With PBEsol ΔSCF on r2SCAN geometries, we obtain for the (C_N + Sc_Al) complex in aluminium nitride (charge +3, atom: Al with 4 N at 1.81 to 2.34 Å and 1 C at 2.00 Å, 2.0 Å from the defect) (remark: such values missed their lab check, which had only other elements; an unsure alignment) a change in aluminum 2p binding energy from its perfect-crystal value of 1.51 eV. With r2SCAN with semicore states, we obtain for a Zn atom (bonded to 4 O at 1.94 to 2.12 Å) in amorphous In-Ga-Zn-O (In:Ga:Zn = 3:2:1) (defect-free, quenched sample 3) (remark: such values missed their lab check; a learned potential made the glass; the sign means little, as η is near 1) an electric quadrupole interaction constant C_Q(⁶⁷Zn) of -25.8 MHz. With HSE06 on r2SCAN+rVV10 geometries, we obtain for polar orthorhombic (Pca21) Hf0.5Zr0.5O2 with Ba on 6.25% of the cation sites and Nb on 12.5% of the cation sites (stress-free, one quasi-random Hf13Zr13Nb4Ba2O64 cell) (remark: not checked against measurements) a calculated band-gap energy (counting any defect levels) of 3.94 eV. With r2SCAN+rVV10//rev-vdW-DF2, we obtain for the reaction Al(CH3)3* → Al(CH3)2* + CH3* on Al-terminated θ-CuAl2(001) precovered with 3.8 (Cp) per nm² (1.83 nm² cell) (remark: the same calculation in rev-vdW-DF2 missed its lab check on clean surfaces' barriers; the surface itself rearranges; the barrier may be far too high, as the path may not begin at the reactant's lowest pose; the layer rearranges into a higher form than its reference, and a lower one may exist; the search may have missed a lower arrangement of the layer) a forward barrier E_a,fwd, referenced to the adsorbed reactant of 1.55 eV. Calculations on an In atom (bonded to 6 O; 2.80 Å from the defect) at an O vacancy with one H 3.2 Å away (charge -1; as H on metal; the missing O was bonded to 3 In and 1 Ga; the metals nearest to the vacant site are Ga at 1.7 Å, In at 1.8 Å, In at 2.5 Å, Ga at 3.6 Å and Ga at 3.7 Å) in non-crystalline In-Ga oxide of metal composition In:Ga = 1:1 with HSE06 on r2SCAN geometries (remark: such values missed their lab check, which had only other elements; a learned potential made the glass; metals trap two of the electrons, and in HSE06 such forms are almost never as stable as charge +1) yield a ¹¹⁵In nuclear quadrupole coupling constant (C_Q) of -185 MHz. With PBEsol ΔSCF on r2SCAN+rVV10 geometries, we obtain for a Cl atom (in Cl3V; bonded to V; accepting an H bond from O; one of 2 alike) of the adsorbed product of the step O-H* + VCl4 → O-VCl3* + HCl on α-cristobalite SiO2(101) surface with 4.9 single silanol groups per nm² (coverage 0.61 per nm²) (remark: not checked against measurements; the product may have lower forms) a Cl 2p3/2 binding energy minus that of Cl bonded to H in gaseous HCl of -2.78 eV. Calculations on an H that isn't a hydroxyl's at an O vacancy holding one H (charge 0; with one electron trapped on metals) in a-InGaZnO4 at a low density of 5.53 g/cm³ with r²SCAN (remark: not checked against measurements; a learned potential made the glass; such forms are almost never the stable ones; most sites may ionize in a larger cell; some sites aren't minima in HSE06) yield a ¹H isotropic hfc, mean over 6 sites where it bonds to 1 In and 1 Zn of 105 MHz and a ¹H A_iso, averaged over the 3 sites where it is bonded to 2 Zn of 131 MHz. Calculations on aqueous Si-B bond cleavage of SiF3-BH3⁻ (boron-doped silicon cluster model) by HF2⁻ (3 further explicit waters, etchant at 1 mol/L, associative path) with PBE0-D3(BJ)/SMD//B3LYP-D4 (remark: this method missed its lab check; continuum solvation is poor at so high a charge) yield a Gibbs free energy of association of the separated reactants into the reactant complex at 25 °C of 35.9 kJ/mol, a first transition-state free energy with respect to infinitely separated reactants (silicon–fluorine bond formation and hydrogen transfer, 25 °C) of 76.0 kJ/mol, a G_rel of the 1st intermediate (adduct, T = 25 °C, referenced to separated reactants) of 70.9 kJ/mol, a ΔG(separated reactants → TS2) at 25 °C (H transfer) of 108.9 kJ/mol, a ΔG(separated reactants → adduct Int2) at 25 °C of 20.8 kJ/mol and a G(TS3, Si-B breaking) − ΣG(isolated reactants) at 25 °C of 53.6 kJ/mol. Calculations on an In atom (bonded to 6 O; 3.75 Å from the defect) at interstitial H (charge -1; as H on metal; nearest metals Ga at 1.7 Å, In at 1.9 Å, Ga at 3.1 Å, Ga at 3.2 Å and In at 3.2 Å) in non-crystalline In-Ga oxide of metal composition In:Ga = 1:2 with r²SCAN (remark: not checked against measurements; a learned potential made the glass; usually not the lowest form at this charge; includes a lasting rearrangement of the glass; without the cell's charged background, about 0.2 eV higher per unit of positive charge; with the core hole its sign may differ) yield an initial-state chemical shift of the In 1s binding energy from its mean in the defect-free film of 0.19 eV and a defect-induced initial-state shift in the In 1s binding energy of the same atom of 0.19 eV. With HISS, we obtain for O_i near the Al2O3/GaN(0001) interface (0.1 Å into the amorphous Al2O3 from interface 2, the N face, (000-1), of GaN against Al2O3, bonded to 3 Al at charge 0, bonded to 3 Al at charge -2) (remark: one site in one model; a metastable level in HSE06; includes a wider rearrangement of the stack; the defect moves or rebonds away from this site; not converged with the cell's size; its depth differs with its charge; the same calculation in HSE06 missed its lab check) an energy of the 0/-1 transition level relative to the valence-band edge of GaN of 2.57 eV and an energy of the -1/-2 transition level relative to the valence-band edge of GaN of 1.38 eV. Calculations on an In atom (bonded to 6 O; 3.78 Å from the defect) at an O vacancy holding one H (charge -1; as H on metal; the missing O was bonded to 1 In, 1 Ga and 2 Zn; nearest metals Ga at 1.5 Å, Zn at 1.9 Å, In at 2.0 Å, Zn at 2.7 Å and Zn at 2.8 Å) in amorphous In-Ga-Zn-O (In:Ga:Zn = 5:1:6) with r²SCAN (remark: not checked against measurements; a learned potential made the glass; it may ionize in a larger cell; metals trap two of the electrons, and in HSE06 such forms are almost never as stable as charge +1; without the cell's charged background, about 0.2 eV higher per unit of positive charge; with the core hole its sign may differ) yield an initial-state chemical shift of the In 1s binding energy from its mean in the defect-free film of -0.43 eV and a defect-induced initial-state shift in the In 1s binding energy of the same atom of -0.09 eV. With ωB97M-V/C-PCM//B3LYP-D4, we obtain for cleavage of the Si-O bond of Si(CH3)2-O by H3PO4 in aqueous solution, ring Si(CH3)2O(SiH2O) (cluster model of a low-k organosilicate) (3 further explicit waters, etchant at 1 mol/L, associative path) (remark: this method missed its lab check) a Gibbs free energy of association of the separated reactants into the reactant complex at 25 °C of 29.4 kJ/mol, a Gibbs free energy change at 25 °C from the separated reactants to transition state 1 (Si-O bond-forming step) of 29.8 kJ/mol, a G_rel of the 1st intermediate (adduct, T = 25 °C, referenced to separated reactants) of 28.1 kJ/mol, a ΔG(separated reactants → adduct Int2) at 25 °C of 51.3 kJ/mol, a G(TS3, Si-O breaking) − ΣG(isolated reactants) at 25 °C of 56.2 kJ/mol and a free energy of the product complex with respect to the isolated reactants at 25 °C of -93.3 kJ/mol. With GGA-PBEsol, we obtain for C transport along the symmetric Σ13 (510)[001] tilt grain boundary in bcc Mo (remark: the same calculation in r2SCAN missed its lab check) an energy of substitutional C above the most favourable C configuration there of 1.80 eV and a relative stability of the C interstitial (energy above the lowest-energy C state there) of 0.00 eV. With PBE0-D3(BJ)//ωB97X-D3(BJ), we obtain for the gas-phase dissociative ionization e⁻ + WHEt5 → WHEt4 + C2H5⁺ + 2 e⁻ (remark: not checked against measurements) a reaction threshold energy from thermochemistry at 0 K of 9.62 eV. With r2SCAN ΔSCF on r2SCAN+rVV10 geometries, we obtain for a C atom (bonded to H and 2 C; one of 5 alike) of intact adsorbed phenol on bare NiAl(110) surface (coverage 1.08 per nm²) (remark: not checked against measurements) a core-level C 1s binding-energy shift (relative to C bonded to H and 2 C in gaseous phenol, a mean over 5 such atoms, after adding the adsorbate-free surface's work function) of -0.76 eV, an initial-state part of the C 1s shift (relative to C bonded to H and 2 C in gaseous phenol, a mean over 5 such atoms, after adding the adsorbate-free surface's work function) of 1.25 eV and a final-state (screening) part of the C 1s shift (relative to C bonded to H and 2 C in gaseous phenol, a mean over 5 such atoms, after adding the adsorbate-free surface's work function) of -2.01 eV. With LDA, we obtain for antipolar orthorhombic (Pbca) ZrO2 with Sr on 3.12% of the cation sites and W on 3.12% of the cation sites (stress-free, one quasi-random Zr30SrWO64 cell) (remark: not checked against measurements) a shortest pseudocubic lattice parameter of 4.998 Å, an intermediate-length cell edge in the pseudocubic setting of 5.042 Å and a longest edge of the pseudocubic cell of 5.216 Å.